CrNBr [Cmmm], P = 6 GPa; PET-OMat-S (machine-learned potential); mean atomic volume 14.2 Å^3/atom